PaSe2BrCl in P-1; r²SCAN+rVV10; CBM effective mass 2.80 m0
Mg2HfS4 in P4_122, No. 91; r²SCAN shifted to the HSE06 gap; n(0) 2.35; optical permittivity ε_opt 5.53; n(589 nm) 2.49; optical birefringence (λ → ∞) 0.004; 589 nm birefringence 0.002; photon energy hν at the 1 per micron onset of direct absorption 3.20 eV